First-principles data

Q: What does ωB97M-V//r2SCAN+rVV10 give for an inhibitor layer of bis(dimethylamino)dimethylsilane (bound by SiMe2(NMe2)2 + H* → SiC4H12N* + C2H7N) on amorphous Al2O3 with 7.2 OH per nm² (1.11 nm² cell) (remark: r2SCAN+rVV10 missed its lab check on layers' densities and losses; one patch of a glass that a learned potential made; the full layer is bonded otherwise than a lone molecule; the slab has a lower form)?
A: The reaction energy per added molecule from 0.9 to 1.8 per nm² is -1.35 eV and the reaction energy per added molecule from 1.8 to 2.7 per nm² is -0.62 eV.

Q: What does r2SCAN on PBEsol geometries give for He interstitial at the 1/2⟨110⟩ edge dislocation in Cu (space group Fm3̄m, No. 225) (1/2⟨110⟩(111) slip system, dislocation line along ⟨112⟩, one defect every 8.7 Å along the dislocation) (remark: this method missed its lab check)?
A: The E_b to the dislocation, positive if attractive is 0.92 eV.

Q: What does r²SCAN give for an O atom (bonded to 3 In and 1 Zn; 2.92 Å from the defect) at interstitial H (charge +1; as a hydroxyl; nearest metals Zn at 2.4 Å, Zn at 2.5 Å, Zn at 2.6 Å, Ga at 2.6 Å and In at 2.6 Å) in amorphous InGaZnO4 (cooled at 270 K/ps) (remark: such values missed their lab check; a learned potential made the glass)?
A: The C_Q(¹⁷O) is 2.58 MHz and the η (EFG) is 0.14.

Q: What does rev-vdW-DF2 give for the band of the antisymmetric Si-C stretch of CH3 bonded to Si (mixed with the rock of CH3 bonded to Si; skeletal bend at Si bonded to two C, N and O; one mode per cell) at the reacting site before the step O-H* + O-SiMe2(NMe2)* → (O)2SiMe2* + HNMe2 (earlier: SiMe2(NMe2)2 binds at O-H and loses NMe2 as HNMe2) on amorphous SiO₂ surface model (OH coverage = 4.1 nm⁻²) (slab model with a cell area of 1.5 nm²) (remark: such values missed their lab check in r2SCAN+rVV10; one small patch, and a learned potential made the glass)?
A: The harm. freq. is 789 cm-1.

Task: estimate the RPBE//rev-vdW-DF2 result for PF₃/Rh(111) (remark: the same calculation in rev-vdW-DF2 missed its lab check on binding energies).
Answer: ΔG_ads (harmonic approximation, 200 °C, 10 Pa) 0.08 eV, ΔG_ads (harmonic approximation, 300 °C, 10 Pa) 0.33 eV and ΔG_ads (harmonic approximation, 400 °C, 10 Pa) 0.57 eV

Q: What does rev-vdW-DF2 give for CHC(C)OH/Ir(211)?
A: The net QTAIM charge on the adsorbate is -0.42 e, the work function shift on adsorption at 1 adsorbate per 1.09 nm² is -0.32 eV and the top harmonic vibrational frequency of the adsorbed species is 3406 cm-1.

Task: estimate the r2SCAN+rVV10 result for the reaction SiMe3(NEt2) → SiMe3* + NEt2* (SiMe3(NEt2) = (diethylamino)trimethylsilane) on clean TiN(100) surface (1.16 nm² periodic slab model) (remark: not checked against measurements).
Answer: reaction energy to the adsorbed products relative to the separated reactants (annealed surface) -0.37 eV

Q: What does PBEsol give for wurtzite AlN with La on 16.7% of the cation sites, with the dopants confined to every second basal plane (stress-free, Al40La8N48 cell, lowest unconstrained path found for polarization reversal in 48 formula units) (remark: not checked against measurements)?
A: The ferroelectric switching energy barrier is 55.0 meV per formula unit.

Q: What does HSE06-D3(BJ)//r2SCAN+rVV10 give for the reaction SiH4(g) → SiH3* + H* (dissociative adsorption) at two neighbouring rebonded atoms at a step's foot (bare Si and bare Si) on clean Si(001)-2×1 with rebonded SB steps (4.73 nm² cell) (remark: not checked against measurements; a structure isn't fully relaxed; the steps were kept buckled, though a level form with spins is lower in some methods)?
A: The reaction energy with the separated reactants as the zero of energy, to the product is -2.49 eV.

Q: What does DD-PBE0 on HSE06 geometries give for a complex of a nitrogen substitutional on carbon and a silicon vacancy in 3C-SiC (space group F4̄3m, No. 216) (3C polytype, charge 0, spin 3/2, about C3v symmetry, nucleus: Si with 4 C at 1.84 to 1.90 Å, 1.84 Å from the atom with the most spin, mean of 6 alike) (remark: a state with opposed spins is lower; not HSE06's ground state; the isotropic part lacks core polarization)?
A: The isotropic HFCC of ²⁹Si is 10.0 MHz and the anisotropic ²⁹Si hyperfine constant b (A∥ = a + 2b) is 0.16 MHz.

Q: What does LAK + Landauer transport give for the fcc Al(111)/F/fcc Al(111) junction with 8 F atoms per nm² (sequence given from the bottom, parallel close-packed rows, twinned leads) (remark: the same calculation in r2SCAN missed its lab check on sharp joins of pure metals; an idealized interface)?
A: The ASR (area-specific resistance) is 1.98 fΩ m², the average reflection probability R is 73.1 % and the Landauer conductance per unit area is 0.3689 ×10¹⁵ S/m².

Q: What does HSE06 ΔSCF on r2SCAN+rVV10 geometries give for an N atom (bonded to 2 C and Hf; accepting an H bond from O; one of 2 alike) of intact adsorbed HfCp(NMe2)3 on hydroxylated (1̄11) face of monoclinic-phase HfO₂ bearing 2.3 terminal and 2.3 bridging OH groups per square nanometer (adsorption density 0.76 nm⁻²) (remark: its lab check passed, but had no case like this)?
A: The N 1s binding energy (referenced to the vacuum level of the adsorbate-free surface, calibrated to one measured line) is 403.17 eV.

Task: estimate the PBEsol on r2SCAN geometries result for interstitial cobalt (Coᵢ) diffusion in Mo₂N (space group I4₁/amd, No. 141) (remark: not checked against measurements; the host's order may not be its lowest; the perfect host can distort, which makes this less sure; a lower, rearranged form of the interstitial may be missing).
Answer: barrier to long-range 3D migration 1.83 eV and formation energy of the highest transition state for Co migration, referenced to bulk Co 4.34 eV

Q: What does transition-state theory on r2SCAN+rVV10 give for the reaction Ti(NMe2)4 → C8H23N4Ti* + H* (by C-H scission; Ti(NMe2)4 = tetrakis(dimethylamido)titanium) at a full inhibitor layer of bis(dimethylamino)dimethylsilane (bound by SiMe2(NMe2)2 → SiC6H17N2* + ½ H2; 1.9 per nm²) on clean (0001) facet of Ru (1.57 nm² supercell, gas pressure 10 Pa) (remark: not checked against measurements; assumes that the H is carried off; the inhibitors move aside, over an unknown barrier; with estimated vibrations)?
A: The lg(r_net / s⁻¹) per site, competing pathways excluded, T = 150 °C is -11.7, the lg(r_net / s⁻¹) per site, competing pathways excluded, T = 250 °C is -10.7 and the lg(r_net / s⁻¹) per site, competing pathways excluded, T = 350 °C is -10.1.

Q: What does HSE06 give for a silver substitutional in diamond (C) (lowest-energy configuration for each charge state) (remark: the spin is unsure)?
A: The min eig(P_ij), elastic dipole tensor, q = -1, E_F − E_VBM = 0 (positive for expansion) is 37.0 eV, the elastic dipole P_mid (intermediate eigenvalue, positive for outward expansion of the crystal), charge -1, E_F = VBM is 37.0 eV and the highest elastic dipole principal value for the defect with charge -1, Fermi level at the top of the valence band (expansion positive) is 50.8 eV.

Task: estimate the r²SCAN result for the silicon vacancy on the silicon-terminated (101̄1) face of C40-type TaSi₂ (terminating atoms displaced, lowest energy found at the periodicity of the truncated bulk) (remark: this method missed its lab check on pure metals' adatoms; its lowest form is 2 × Si vacancy plus Si adatom; a lower path may exist).
Answer: migration energy barrier in the [010] direction 1.30 eV, diffusion activation energy Q = E_f + E_m along [010], stoichiometric crystal at 300 °C 1.65 eV, E_TS − E(lowest metastable state) on the migration path along [010] 1.09 eV, activation energy for migration across [010] 1.43 eV, activation energy for diffusion perpendicular to [010] (formation + migration), stoichiometric crystal at 300 °C 1.78 eV and migration energy barrier E_m across [010] with respect to the path's lowest metastable configuration 1.22 eV

Task: estimate the rev-vdW-DF2 result for the bond-breaking step MoCl₄* → MoCl₃* + Cl* on chlorine-precovered molybdenum (110), 5.3 Cl nm⁻² (periodic surface cell of 1.12 square nanometres) (remark: this method missed its lab check on clean surfaces' barriers; the layer rearranges into a higher form than its reference, and a lower one may exist; further bonds break past the saddle).
Answer: saddle-point energy with respect to the gaseous reactant -3.58 eV and transition-state destabilisation relative to the clean surface, both energies referenced to the gas (positive = less stable) 2.00 eV

Q: What does CCSD(T)//ωB97X-D3(BJ) give for the reaction CrCl₂(g) → CrCl(g) + Cl(g) (remark: not checked against measurements)?
A: The bond strength (BDE, 0 K) is 3.93 eV.

Q: What does r²SCAN give for extra O atom at an interstitial site near the amorphous HfO₂/amorphous In₃GaZn₂O₈ interface (5.8 Å into the amorphous In3GaZn2O8 from interface 2, bonded to 1 O at charge +2, bonded to 1 Ga + 2 In + 1 Zn at charge -2) (remark: one site in one model; a metastable level in HSE06; the glass itself may hold the carrier; includes a wider rearrangement of the stack; the defect moves or rebonds away from this site; not converged with the cell's size; the same calculation in HSE06 missed its lab check)?
A: The thermodynamic transition level ε(+2/+1) relative to the valence band maximum of amorphous In₃GaZn₂O₈ is 0.01 eV.

Q: What does ωB97M-V/C-PCM//B3LYP-D4 give for the aqueous cleavage of the Si-O bond of Si(OSiH3)2(SiH3)-OSiH3 (a cluster model of silicon's native oxide) by water (associative pathway in pure water, 3 extra explicit H2O) (remark: this method missed its lab check; in ωB97M-V/SMD it lies below a neighboring minimum, so is no barrier from that side)?
A: The ΔG‡ of the second TS (Si–O scission with H transfer, 25 °C) measured from the separated reactants is 82.4 kJ mol⁻¹.

Q: What does r2SCAN + one-dimensional multiphonon theory with HSE06 coupling give for a carbon substitutional on oxygen in monoclinic Ga₂O₃ (O site with Ga coordination number 3 and average bond distance 1.91 Å, supercell moment 0 μB for charge +2, 1 μB for charge +1, metastable atomic arrangement for charge +1) (remark: one charge is never the lowest (negative U); the host also self-traps holes; the repulsion is overstated; such values missed their lab check badly, and real capture can be far faster)?
A: The direct non-radiative multiphonon capture cross-section for holes at 300 K, defect initially in charge state +1 is 6.5e-21 cm².

Q: What does HSE06 give for interstitial H in a stack of orthorhombic Hf0.5Zr0.5O2 between TiN(111) electrodes with 5.6 more O per nm² (distance to the outermost electrode plane 2.2 Å, interface 2, sheet density 6.3×10¹³ cm⁻²) (remark: one site in one model; run without spin)?
A: The Bader charge transfer from defect to electrode, in electrons gained by the electrode is -0.39 and the Bader charge of the H atom is -0.52 e.

Task: estimate the PBEsol on rescaled r2SCAN geometries result for the sulfur interstitial in W (space group Im3̄m, No. 229) (P_S₂ = 1 bar, solid solution only, compounds not considered) (remark: not checked against measurements).
Answer: log₁₀ c_eq (dissolved S atoms per host atom, T = 100 °C) -71.1, log₁₀ c_eq (dissolved S atoms per host atom, T = 400 °C) -41.6 and log₁₀ c_eq (dissolved S atoms per host atom, T = 800 °C) -27.8

Q: What does LAK ΔSCF on r2SCAN geometries give for a Hf atom (bonded to 5 O at 2.05 to 2.48 Å and 1 N at 2.33 Å; 1.8 Å from the defect's centre; 2.4 Å into the amorphous HfO2 from the electrode's outer plane) at an O vacancy (2.0 Å into the amorphous HfO2 from the electrode's outer plane) in a stack of TiN(001)/a-HfO₂/TiN(001) stack (remark: atoms' shifts narrowly missed their lab check; one small model of the interface; the stack has a lower, rebuilt form; the oxide's binding energies are probably too high)?
A: The Hf 4f binding-energy shift from gaseous HfF₄ (Fermi-level reference for the solid, vacuum-level reference for the gas) is -8.63 eV.

Q: What does ωB97M-V//r2SCAN+rVV10 give for the reaction Al(hfac)* + 2 F* → Al vacancy + AlF2(hfac)(g) at a top Al atom (originally bonded to 5 F) on surface site with coordination number 5 on α-AlF₃(011̄2) (in-plane supercell area: 1.92 nm2) (remark: not checked against measurements)?
A: The desorption energy of the etching product is 5.74 eV.

Task: estimate the RPBE result for the Li adatom on Al/Li-terminated L12 Al3Li(110) (top atoms shifted to the lowest form found in the cut's own cell) (remark: not checked against measurements; this form of the face wouldn't be stable in equilibrium).
Answer: effective formation energy (stoichiometric bulk reference, 300 °C) -0.04 eV

Q: What does PBE0-D3(BJ)//ωB97X-D3(BJ) give for the gas-phase dissociative electron attachment e⁻ + Se(OEt) → Se⁻ + OEt (remark: not checked against measurements; a structure keeps a stray imaginary mode)?
A: The 0 K thermochemical threshold energy is 0.32 eV.

Task: estimate the RPBE + a Boltzmann size-effect model result for D019 MoIr₃ (grain-boundary-free, perfectly rough surfaces (p = 0), orientationally averaged) (remark: not checked against measurements; its bulk resistivity comes from a calculation that missed its lab check).
Answer: film resistivity ρ at t = 5 nm, T = 295 K 25.5 uOhm cm, film resistivity ρ at t = 10 nm, T = 295 K 20.6 uOhm cm, film resistivity ρ at t = 20 nm, T = 295 K 18.0 uOhm cm and film resistivity ρ at t = 50 nm, T = 295 K 16.6 uOhm cm

Task: estimate the transition-state theory on ωB97M-V//r2SCAN+rVV10 result for the reaction Mo(MeCp)(CO)2(NO) → Mo(MeCp)(CO)(NO)* + CO (Mo(MeCp)(CO)2(NO) = dicarbonyl(methylcyclopentadienyl)(nitrosyl)molybdenum) on AlN(0001) with θ(NH₂) = 0.75 and θ(NH₃) = 0.25 per top-layer Al atom (1.00 nm² supercell, gas pressure 10 Pa) (remark: r2SCAN+rVV10 missed its lab check on sticking probabilities; the polar slab has an unscreened field).
Answer: lg(r_net / s⁻¹) per site, competing pathways excluded, T = 150 °C -10.5, lg(r_net / s⁻¹) per site, competing pathways excluded, T = 250 °C -8.7, lg(r_net / s⁻¹) per site, competing pathways excluded, T = 350 °C -7.5 and lg(r_net / s⁻¹) per site, competing pathways excluded, T = 450 °C -6.6

Q: What does transition-state theory on optB88-vdW//r2SCAN+rVV10 give for Mo(C6H6)2 adsorbed on OH- and NH-terminated β-Si₃N₄(0001) (6.0 OH/nm², 6.0 NH/nm²) (1.50 nm² supercell, gas pressure 10 Pa) (remark: not checked against measurements; a structure isn't fully relaxed; the slab has a lower form)?
A: The base-10 logarithm of the equilibrium fractional coverage of the intact adsorbate at 250 °C, without reactions is -6.0.

Q: What does transition-state theory on CCSD(T)//PBE0-D3(BJ) give for the gas-phase reaction BCl2(OEt) → BCl2(OH) + C2H4 (remark: not checked against measurements)?
A: The log10[k∞(200 °C)/s⁻¹] is -14.9, the log10[k∞(300 °C)/s⁻¹] is -9.9 and the log10[k∞(400 °C)/s⁻¹] is -6.3.

Q: What does r2SCAN+rVV10 with HSE06 band edges give for interstitial H in trigonal Te (space group P3121) (remark: an unsure finite-size correction; spin-orbit coupling matters here, and is left out; a charge may not be stable; this method missed its lab check)?
A: The (+/−) level relative to the valence band maximum is 0.53 eV and the (+/−) level's depth below the conduction band minimum is 0.08 eV.